## AgCs5O2Te (P4/mmm), neutral Ag vacancy defect, 36-atom supercell, elemental reference states
r²SCAN results
formation energy E_f: 2.1 eV

## Cu2PtFe (P4mm)
EAM (force field) results
cell volume per atom: 12 Å3/atom

## TiAu3Zn2 (P4/mmm)
PBEsol+DMFT results
highest long-lived on-site d-electron moment in the paramagnetic (PM) phase: 0.553 μB
largest instantaneous d-shell magnetic moment: 1.725 μB
mass enhancement m*/m: 1.432

## Pd3Co4Fe3 (P3m1)
LDA results
remark: doubtful: it includes the strain energy of another functional's geometry
E_f: 0.2 eV/atom

## AuSrP (Immm), S-on-P substitution, 1 out of 8
r²SCAN results
lattice parameter a: 4.333 angstrom
unit-cell parameter b: 7.795 angstrom
unit-cell edge length c: 8.395 angstrom
average distance from the dopant site to its 3 nearest neighbors: 2.685 angstrom
relative change in mean atomic volume: 1.935 %

## Pd6Y2P3 (P31m), neutral P-on-Pd antisite defect (10-fold site), 33-atom supercell, elemental reference states
r²SCAN-L results
remark: doubtful: it includes the strain energy of another functional's geometry
formation energy E_f: 0.6 eV

## In2SiS3 (P-1), sheet, 3 layers
rVV10 results
calculated minimum vertical band gap: 1.843 eV

## GaAl2P3 (P63mc), neutral Ga vacancy, 36-atom cell, from the pure elements
SevenNet-0+D3(BJ) (machine-learned potential) results
formation energy E_f: 3.0 eV

## Ni2SrGe (P63/mmc), neutral Sr vacancy defect, 32-site supercell
PBEsol+DMFT results
highest long-lived on-site d-electron moment in the paramagnetic (PM) phase: 0.078 μB
largest instantaneous d-shell magnetic moment: 0.972 μB

## ZrScGe(001) surface (P4/nmm), 22.5 Å slab
HSE06 results
remark: doubtful: it includes the strain energy of another functional's geometry
E_surf: 1.0 J m⁻²

## Sc3S4 (I4/mmm)
HSE12 results
density of states within about 0.4 eV of the Fermi energy: 0.222 states/eV per atom

## SnPt3SeS7 (P1), N-on-S substitution (site 2 of 7), 1 out of 28
r²SCAN+D3(BJ)-ATM results
calculated largest energy gap near the Fermi level: 0.894 eV
calculated E_gap (HOMO-LUMO): 0.894 eV